compound & symmetry & case & functional & remark & highest Γ-point phonon frequency [1/cm] \\
\hline
cubic AlAuCuZr & F-43m & lattice parameters set to ZrNiCuAl values & HSE06 & without LO-TO splitting & 300 \\
hexagonal Al3As2P & P63mc & -2% strain applied along the [1-100] axis & r²SCAN & without LO-TO splitting & 462 \\